Calculated properties

Aurivillius-phase SrBi2Ta2O9 (No. 36), argon interstitial by DD-RSH-CAM (remark: the guest may have taken a host atom's site) → nearest-neighbour distance dNN of Ar (neighbour: O), charge +2 2.71 angstrom
wurtzite AlN (No. 186), vacancy–scandium defect pair (V_Al–Sc_Al), overall spin moment 1 μB when the defect charge is -2, 0 μB when it is -3, metastable arrangement when it is -2 by r2SCAN meta-GGA (remark: such barriers missed their lab check, and real ones can be far lower) → height of the crossing point above the initial-state minimum in the configuration coordinate diagram, electron capture at q = -2 1.22 eV, non-radiative electron-capture barrier by Marcus theory, starting from charge state -2 1.63 eV
clean (-111) facet of m-HfO2, band of the symmetric Si-C stretch of CH3 bonded to Si (one mode per cell) at the reacting site after the step SiMe3Cl → SiMe3* + Cl*, slab model with a cell area of 1.3 nm² by GGA-PBEsol (remark: the product may have lower forms) → average length of the stretching bonds 1.869 angstrom
layered hexagonal phase of AlN containing calcium at 8.33% and zirconium at 8.33% of the cation sites, constrained to stay flat, epitaxially strained to the (0001) plane of the wurtzite phase at -3% biaxial strain, single Al40Ca4Zr4N48 SQS by r2SCAN meta-GGA (remark: not checked against measurements) → cell parameter a 3.114 angstrom, unit-cell parameter c 5.125 angstrom
alpha-As2Te3, cobalt interstitial by r2SCAN+rVV10 (remark: this charge state isn't settled) → nearest-neighbour distance dNN of Co (neighbour: As), charge +3 2.35 angstrom, nearest-neighbour distance dNN of Co (neighbour: As), charge +2 2.34 angstrom, nearest-neighbour distance dNN of Co (neighbour: As), charge 0 2.35 angstrom, nearest-neighbour distance dNN of Co (neighbour: As), charge -1 2.22 angstrom
zinc-blende GaP, iridium at the gallium position, net magnetization 1 μB (q = +1), 0 μB (q = 0) by HISS (remark: the spin is unsure; a lower electronic state was found; such values missed their lab check) → Eem^vert (e⁻ capture, initial q = +1) 1.53 eV, vertical optical transition energy for electron ionization at q = 0 2.07 eV, vertical emission energy for radiative hole capture at charge state 0 0.47 eV, E_opt (vertical), hole photoionization to the valence band from charge +1 1.02 eV
interstitial H near the interface of monoclinic ZrO2(001) on amorphous SiO2, 1.5 Å into the amorphous SiO2 from interface 1, bonded to 1 O at charge +1, bonded to 1 Si at charge -1 by HSE06 hybrid DFT (remark: one site in one model; a metastable level; includes a wider rearrangement of the stack; the H stays a proton, with its electrons on the stack's own atoms; this method missed its lab check; includes rebonding) → ΔQ (0/-1) 14.1 amu^½ Å
alpha-quartz SiO2 (P3221), Ag on Si's site, net spin 2 μB at charge +1 and 1 μB at charge 0 by HISS (remark: the same atoms are lower as another defect; such values missed their lab check) → Eem^vert (e⁻ capture, initial q = +1) 6.57 eV, vertical optical transition energy for electron ionization at q = 0 8.95 eV, E_opt (vertical), hole photoionization to the valence band from charge +1 2.40 eV
yttrium aluminum garnet (Y3Al5O12), copper at the aluminum position, at the 16a Wyckoff position with 6 O nearest neighbours, average distance 1.92 Å by DD-RSH-CAM (remark: less sure for a partly filled d or f shell; the carriers may be the host's own; a charge may not be stable; the host's gap may be too wide; this method missed its lab check) → double donor level (+2/+1) above Ev 0.88 eV, double donor level (+2/+1) below Ec 7.20 eV
Pd_4 on ML 1T-PtSe2, adsorbed without reacting with the surface by r2SCAN+rVV10 (remark: this method missed its lab check) → relative energy of the upright or heaped isomer with respect to the flat-lying isomer 0.29 eV
hydroxylated anatase TiO2(001), with 4.7 terminal OH per nm², Cl atom (bonded to Hf, and to Ti of the surface; one of 3 alike) of intact adsorbed HfCl4, coverage 0.78 per nm² by r2SCAN+rVV10 (remark: the real surface's full reconstruction is left out) → r(Cl-Hf) 2.52 angstrom, adsorbate–surface Cl–Ti bond length 2.65 angstrom, height z (z = 0 at the top heavy atom of the adsorbate-free surface) 0.9 angstrom
orthorhombic antipolar Hf0.5Zr0.5O2 (space group No. 61, Pbca) containing barium on 6.25% of its cation sites and charge-balancing oxygen vacancies on 3.12% of its O sites, film constrained in plane to the (111) net of the polar phase, biaxially strained by +2%, own lowest-energy orientation, alloy modeled by one Hf15Zr15Ba2O62 SQS by GGA-PBEsol (remark: not checked against measurements; the polar phase is strongly distorted) → energy relative to the polar orthorhombic Pca2_1 film -6.3 meV per formula unit
amorphous indium gallium zinc oxide with an atomic ratio of In:Ga:Zn = 1:4:1, O atom (bonded to 1 In, 1 Ga and 2 Zn; 2.96 Å from the defect) at an O vacancy holding two H (charge 0; as two H on metals; the missing O was bonded to 3 Ga; nearest metals Ga at 2.1 Å, Ga at 2.3 Å, Ga at 2.9 Å, Zn at 3.0 Å and Ga at 3.2 Å) by HSE06 on r2SCAN geometries (remark: such values missed their lab check; a learned potential made the glass; includes a lasting rearrangement of the glass; the sign means little, as η is near 1) → ¹⁷O quadrupolar coupling constant C_Q -2.65 MHz
beta-Ga2O3 (No. 12), magnesium–iron defect pair (Mg_Ga–Fe_Ga), charge +1, spin 3/2, on the Ga site with 6 O at a mean 2.00 Å and the Ga site with 6 O at a mean 2.00 Å, about C1 symmetry, nucleus: O with 1 Fe at 1.75 Å, 1 Ga at 1.92 Å and 1 Mg at 2.17 Å, 1.75 Å from the atom with the most spin by HSE06 hybrid DFT (remark: the ground state is unsure) → ¹⁷O principal hyperfine coupling constant (smallest in magnitude) 9.64 MHz, ¹⁷O HFC principal value Aii (second largest in magnitude) -13.6 MHz, largest-magnitude principal value of the ¹⁷O hyperfine tensor -28.6 MHz, core-polarization contribution to the ¹⁷O isotropic hyperfine coupling constant 7.18 MHz
Si–N bond cleavage by HF at SiF2-NH in the SiF2NH(SiH2NH) ring (silicon nitride cluster model) in aqueous solution, 3 extra explicit H2O, [etchant] = 1 M, associative pathway by DLPNO-CCSD(T)/CBS//B3LYP-D4 plus ωB97M-V/SMD solvation (remark: this method missed its lab check; ωB97M-V's Si-N barriers are far below those from measured etch rates) → free energy of activation ΔG_act (25 °C, max. rise from reactants or any prior minimum) 39.5 kJ mol⁻¹, lg(k/s⁻¹) per bond from Eyring theory at 25 °C and c(etchant) = 1 mol/L 5.9
amorphous Ga-Zn oxide (Ga:Zn = 1:5), O atom (bonded to 1 Ga and 2 Zn at 1.85 to 1.98 Å), defect-free, quenched sample 6 by r2SCAN with semicore states (remark: such values missed their lab check; a learned potential made the glass) → ¹⁷O quadrupolar coupling constant C_Q 4.14 MHz
MoF6 on Si-terminated tetragonal MoSi2(112) with 4.8 preadsorbed I atoms per nm², periodic surface cell of 1.24 square nanometres by rev-vdW-DF2 (remark: the surface itself rearranges; the layer rearranges into a higher form than its reference, and a lower one may exist; a ligand has nearly left the adsorbed molecule) → net adsorbate charge (Bader partitioning of the electron density) -1.60 e, adsorption-induced work function change 0.12 eV, largest harmonic frequency of the adsorbed species 683 cm^-1
amorphous indium gallium zinc oxide with an atomic ratio of In:Ga:Zn = 3:2:1, O atom (bonded to 1 In and 2 Ga; 2.98 Å from the defect) at an O vacancy (charge +2; the missing O was bonded to 1 In, 1 Ga and 1 Zn; nearest metals Ga at 2.1 Å, Zn at 2.1 Å, In at 2.2 Å, Ga at 3.1 Å and Ga at 3.3 Å) by HSE06 on r2SCAN geometries (remark: such values missed their lab check; a learned potential made the glass) → ¹⁷O quadrupolar coupling constant C_Q 4.63 MHz
amorphous Ga-Zn oxide (Ga:Zn = 1:1), mean spectrum of 8 random O atoms, defect-free, quenched sample 6, 1 eV broadening, energy scale calibrated to ZnO's measured peak by r2SCAN with a full core hole (remark: such values missed their lab check; a learned potential made the glass) → E_onset (O K-edge, σ = 0.25 Mb) 532.47 eV, center of mass of the O K-edge XAS spectrum between 528 and 548 eV 538.66 eV, energy position E_max of the only O K-edge XAS maximum 535.1 eV
corundum (Al2O3), tellurium at the oxygen position, net magnetization 1 μB (q = -1), 0 μB (q = -2) by HSE06 hybrid DFT (remark: one charge is never the lowest (negative U)) → ΔQ (-1/-2) 1.78 amu^½ Å, ΔR_max between charge states -1 and -2 0.17 angstrom
wurtzite GaN, hydrogen–indium defect pair (H_i–In_Ga), defect charge of +1 by r2SCAN meta-GGA → average net Bader charge of 2 nitrogen atoms at a distance of 3.4 Å from the defect centre -1.61 e, average net Bader charge of 2 nitrogen atoms at a distance of 3.5 Å from the defect centre -1.62 e, average net Bader charge of 3 gallium atoms at a distance of 4.0 Å from the defect centre 1.61 e
Al3Y (No. 194), complex of one Al atom on an Y site and one Y vacancy by PBEsol + transition-state theory with r2SCAN vibrations (remark: the same calculation in r2SCAN missed its lab check on diffusion in compounds) → log₁₀ of the defect's own diffusivity parallel to c (cm²/s, not multiplied by defect concentration) at 300 °C -24.4
HfF4 (100), ligand transfer F* + Sn(CH3)4 → CH3* + SnF(CH3)3, which hands CH3 to a top Hf atom (originally bonded to 6 F), in-plane supercell area: 1.52 nm2 by RPBE//r2SCAN+rVV10 (remark: not checked against measurements) → binding energy of the reactant on the surface before reaction (negative if bound) 0.64 eV, net reaction energy including product desorption, relative to the separated reactants 1.23 eV, ΔE from separated reactants to adsorbed products, prior to desorption 0.84 eV, desorption energy of the gaseous reaction product 0.40 eV
monoclinic (P21/c) HfO2 with S on 1.56% of the anion sites, stress-free, Hf32O63S cell by r2SCAN+rVV10 (remark: not checked against measurements) → pseudocubic short-axis length 5.096 angstrom, pseudocubic lattice parameter bpc, with apc ≤ bpc ≤ cpc 5.219 angstrom, longest pseudocubic axis 5.229 angstrom